Computed values

vacant oxygen site near the boundary between (11-20)-oriented ZnO and its amorphous Al2O3 overlayer, 4.2 Å into the amorphous Al2O3 from interface 1, at a site bonded to 3 Al
functional: HSE06
remark: one site in one model; one charge is only metastable; this method missed its lab check; includes rebonding
vertical charge transition level above the ZnO VBM (charge 0 → +1): 1.59 eV
E_rel (q: 0 → +1, after the vertical transition): 1.93 eV
1D configuration coordinate offset ΔQ, charge states +1/0: 4.8 amu^½ Å